Computed values

ωB97X-D3(BJ) run on abstraction reaction HfF₄ + GeH₃ → HfF₃ + GeH₃F in the gas phase finished: Hf–F interatomic distance for the bond that reacts in the first reactant = 1.90 angstrom, Mayer bond order in reactant 1 of the Hf–F bond involved in the reaction = 0.98, Hirshfeld charge of Hf in the first reactant = 1.07 e